{"compound": "low quartz (silica)", "system": "Nb substitutional on Si, charge -1, spin 1, about C2 symmetry, nucleus: O with 2 Si at 1.60 to 1.63 Å, 3.52 Å from the atom with the most spin, mean of 2 alike", "method": "PBEsol on HSE06 geometries", "isotropic ¹⁷O hyperfine coupling a [MHz]": -7.28, "axial ¹⁷O hyperfine coupling b (A∥ = a + 2b) [MHz]": -0.33, "quadrupole coupling eQVzz/h of ¹⁷O [MHz]": -5.06, "net spin on the atom (in its Voronoi cell) [electrons]": 0.017}
{"compound": "monoclinic hafnium oxide", "system": "S substitutional on O, charge +1, spin 1/2, on the O site with 3 Hf at a mean 2.08 Å, about C1 symmetry, nucleus: O with 4 Hf at 2.13 to 2.29 Å, 2.92 Å from the atom with the most spin", "method": "hybrid DFT (HSE06)", "remark": "this charge is never the stable one", "isotropic ¹⁷O hyperfine coupling a [MHz]": -6.39, "axial ¹⁷O hyperfine coupling b (A∥ = a + 2b) [MHz]": -2.38, "quadrupole coupling eQVzz/h of ¹⁷O [MHz]": -0.91, "field-gradient asymmetry η": 0.68, "net spin on the atom (in its Voronoi cell) [electrons]": 0.014, "net s spin on the atom (in its PAW sphere) [electrons]": 0.001}
{"compound": "α-alumina", "space_group": "R-3c", "system": "Sb substitutional on Al, charge -1, spin 1/2, about C3 symmetry, nucleus: O with 4 Al at 1.88 to 2.00 Å, 2.93 Å from the atom with the most spin, mean of 3 alike", "method": "hybrid DFT (HSE06)", "isotropic ¹⁷O hyperfine coupling a [MHz]": -42.0, "axial ¹⁷O hyperfine coupling b (A∥ = a + 2b) [MHz]": -4.92, "quadrupole coupling eQVzz/h of ¹⁷O [MHz]": 2.32, "field-gradient asymmetry η": 0.38, "net spin on the atom (in its Voronoi cell) [electrons]": 0.051, "net s spin on the atom (in its PAW sphere) [electrons]": 0.004}